Relaxed structures from a DFT study of an extra Br atom in amorphous Ta2N

They can include metastable forms, forms that only their symmetry keeps from distorting, and reference structures, such as a clean host or a free molecule. Many lattices were held, and may come from another functional. Learned potentials proposed many of the starting structures, and made any amorphous part.

A cell of the glass after its guest was taken out (36 N and 72 Ta atoms), relaxed in r2SCAN:
108
Lattice="11.5952 0.0112 0.1437 0.0127 11.5735 0.2392 0.1393 0.2396 11.2834" pbc="T T T"
Ta 4.715 2.882 0.26
N 1.587 6.502 0.304
Ta 6.469 5.438 0.46
Ta 11.218 7.324 0.456
Ta 3.708 10.305 0.525
Ta 0.817 10.318 0.606
Ta 6.412 9.883 0.719
Ta 3.486 5.664 0.878
Ta 9.487 9.774 0.915
N 6.496 1.794 0.954
N 9.352 7.6 1.204
Ta 2.387 1.269 1.408
Ta 1.006 3.923 1.444
N 10.779 5.108 1.544
N 5.09 4.424 1.669
Ta 8.024 0.478 1.757
Ta 1.862 7.776 1.922
Ta 7.469 7.784 1.921
Ta 8.608 5.343 2.069
Ta 4.51 8.032 2.223
Ta 4.994 0.77 2.32
Ta 9.919 2.991 2.349
N 7.998 9.867 2.417
Ta 6.761 3.1 2.677
Ta 11.479 0.529 2.809
Ta 3.722 3.419 2.972
Ta 11.542 9.2 3.146
Ta 2.795 10.4 3.195
Ta 5.729 5.714 3.268
Ta 10.984 6.047 3.401
N 8.323 2.064 3.466
Ta 6.142 9.907 3.542
N 6.388 7.685 3.645
Ta 2.127 5.593 3.805
N 0.911 7.438 3.856
N 9.896 8.043 3.872
N 4.247 9.115 4.187
Ta 9.156 10.051 4.191
N 5.414 3.929 4.257
Ta 7.021 0.653 4.425
Ta 2.516 1.278 4.404
Ta 0.44 3.249 4.483
N 2.579 3.513 4.685
Ta 8.333 7.032 4.736
Ta 9.723 1.341 4.769
N 0.366 5.254 5.004
Ta 2.391 8.306 5.056
N 2.494 10.633 5.335
Ta 0.467 10.81 5.319
Ta 5.333 7.745 5.402
Ta 5.418 2.433 5.601
Ta 11.079 7.953 5.632
Ta 4.146 5.191 5.678
Ta 4.558 10.993 5.806
N 8.491 11.395 5.849
N 10.454 2.874 5.923
N 3.736 1.33 6.067
Ta 10.186 5.279 6.342
Ta 7.166 9.759 6.397
N 7.215 2.907 6.607
Ta 6.9 5.054 6.636
Ta 1.494 5.797 6.739
Ta 2.652 3.102 6.77
N 5.124 9.156 7.003
Ta 11.657 1.444 7.137
N 5.236 6.344 7.146
Ta 9.832 10.705 7.297
Ta 7.289 0.678 7.396
Ta 9.11 7.955 7.535
Ta 1.021 8.922 7.543
Ta 9.089 3.07 7.635
N 9.516 1.059 7.777
Ta 3.611 7.658 7.795
N 0.311 10.923 7.805
Ta 4.165 1.107 8.081
N 1.88 1.728 8.176
Ta 6.536 7.736 8.152
N 1.557 7.085 8.425
Ta 0.358 3.649 8.502
N 2.79 9.51 8.523
Ta 6.262 2.987 8.555
N 10.133 4.675 8.574
Ta 11.077 6.629 8.768
Ta 4.86 10.147 8.875
Ta 8.173 5.313 9.035
Ta 5.038 5.46 9.178
Ta 1.913 11.297 9.186
Ta 7.856 9.987 9.42
Ta 10.837 9.565 9.692
Ta 9.316 0.837 9.805
N 4.682 2.074 9.779
Ta 1.958 5.589 9.851
N 3.703 6.952 9.906
Ta 2.595 2.635 10.011
N 6.441 4.265 10.216
Ta 6.283 0.801 10.324
Ta 2.419 8.529 10.373
N 3.593 4.467 10.47
Ta 8.735 7.581 10.512
N 0.809 3.689 10.617
Ta 5.482 7.92 10.657
N 1.915 0.778 10.801
Ta 10.55 4.771 10.887
N 10.891 11.33 10.954
Ta 8.123 3.155 11.121
N 8.588 5.354 11.146
N 8.104 11.289 11.242
Ta 11.42 1.755 11.43
